Calculated properties

Within r2SCAN+rVV10, the reaction Sn-O-H* + SiMe3(NMe2) → Sn-O-SiMe3* + HNMe2 (next cycle's ligand exchange; following O-H* + SnCl4 → O-SnCl3* + HCl and then O-SnCl3* + H2O → O-SnCl2(OH)* + HCl and then O-SnCl2(OH)* + H2O → O-SnCl(OH)2* + HCl and then O-SnCl(OH)2* + H2O → O-Sn(OH)3* + HCl; the grafted Sn is bonded to one O and one OH of the surface) on α-cristobalite SiO2(101) slab with 4.9 single Si–OH groups per square nanometer of surface (1.63 nm² supercell) (remark: this method missed its lab check on barriers; a barrierless path may exist; a higher saddle may lie on the way; the reference surface relaxed to a lower form; the saddle covers only a later part of the step; the starting fragment isn't quite the equation's) is found to have an E_act, referenced to the start of the path of 0.68 eV and a transition-state energy relative to the separated reactants of -0.46 eV.